First-principles data

- Ga₃In₄N₇ [R3m, no. 160], neutral vacant N site (site 5 of 7), 42-site supercell, all Δμ = 0 relative to the elemental phases: PBEsol E_form 1.28 eV
- SnCs₂Sb₂ [C2/c, no. 15], neutral vacant Sn site, 30-site supercell, all Δμ = 0 relative to the elemental phases: HSE06 E_form 2.43 eV